DFT results

We ran PBEsol ΔSCF on r²SCAN+rVV10 geometries on a surface Al atom (bonded to 3 O, and to O of the adsorbate; 0.3 Å above the adsorbate-free surface's top heavy atom) beside intact adsorbed acetic acid on bare (0001) surface of α-Al2O3 (adsorption density 0.73 nm⁻²) (remark: at best metastable, as a reacted form is lower) and found that its Al 2p3/2 core-level shift with respect to the substrate line is -0.03 eV. When Ga-site Rh (Rh_Ga) in InGaZnO4 (P2/m) (cation-ordered structure, total magnetic moment 1 μB for q = +1 and 2 μB for q = 0) is calculated with HSE06, the (0/+1) level relative to the valence band maximum is 1.48 eV and the (0/+1) level's depth below the conduction band minimum is 1.54 eV.